{"compound": "amorphous InGaZnO4", "system": "O atom (bonded to 1 In, 1 Ga and 2 Zn; 3.39 Å from the defect) at an O vacancy holding two H (charge +2; as one H on metal and a hydroxyl; the missing O was bonded to 1 In and 2 Ga; nearest metals Ga at 1.9 Å, Ga at 2.1 Å, In at 2.3 Å, Zn at 2.9 Å and Zn at 3.1 Å)", "method": "r²SCAN", "remark": "not checked against measurements; a learned potential made the glass; includes a lasting rearrangement of the glass; without the cell's charged background, about 0.2 eV higher per unit of positive charge; with the core hole its sign may differ", "initial-state O 1s binding energy relative to the average for oxygen in the defect-free film [eV]": 0.02, "O 1s BE shift (initial state only, same atom, defective minus pristine) [eV]": -0.15}